| compound | space group | method | result |
|---|---|---|---|
| SrLaCuO4 | I4mm | DFT-HSE06 | computed direct gap Eg^dir 2.02 eV |
| Ni9IrGa2 | P4/mmm | DFT-r2SCAN | real part ε1 of the complex permittivity for 633 nm light -13; Im(ε) at 633 nm 26 |
| V4GaSnC2 | P-6m2 | DFT-r2SCAN | DOS(EF) (with SOC) 0.59 per eV per atom |
| Ac5Ru2O12 | C2/m | DFT-r2SCAN | ΔHf -2.87 eV atom⁻¹ |
| Ca2Ni2Ga | C2/c | DFT-r2SCAN | interband ε2 at 3 eV 9.4; interband ε2 at 5 eV 3.9 |
| BaSr2CoF8 | P2/m | DFT-HSE06 | magnitude of the largest Co magnetic moment within atomic spheres 2.67 Bohr magnetons |
| C10H22MgO2 | C2/c | r²SCAN+rVV10 | electric field gradient (EFG) Vzz at magnesium nuclei -4.98 ×10²¹ V/m²; asymmetry parameter of the electric field gradient at Mg 0.19; abs(CQ) for Mg 24.0 MHz; highest Mg NQR frequency 7.14 MHz; electric field gradient (EFG) Vzz at oxygen nuclei -18.7 ×10²¹ V/m²; asymmetry parameter of the electric field gradient at O 0.74 |
| La3Ga2Si3 | Cmcm | DFT-r2SCAN | La 5d PDOS per atom integrated over occupied states 2.2; centroid of the occupied La 5d PDOS (EF = 0) -2.07 eV; La 4f PDOS per atom integrated over occupied states 0.1; centroid of the occupied La 4f PDOS (EF = 0) -1.61 eV; Ga 4s PDOS per atom integrated over occupied states 1.0; centroid of the occupied Ga 4s PDOS (EF = 0) -7.18 eV |
| MnRuIr3 | C2/m | DFT-r2SCAN | Ir–Ir nearest-neighbor distance 2.64 Å; Mn–Ir nearest-neighbor distance 2.67 Å; Ru–Ir nearest-neighbor distance 2.67 Å; Ru–Ru nearest-neighbor distance 2.67 Å |
| Hf3MoMn8 | P1 | DFT-r2SCAN | DOS at the Fermi level 0.74 per eV per atom |
| CaPt3Al6 | P2_1/m | DFT-r2SCAN | color coordinate L* 76; CIELAB red-green coordinate a* 3; CIELAB b* (+ yellow, − blue) 9; C* value in CIELAB color space 9 |
| YbBr2 | Pnnm | r²SCAN+rVV10 | average Yb Bader charge 1.55 e; average Br Bader charge -0.78 e |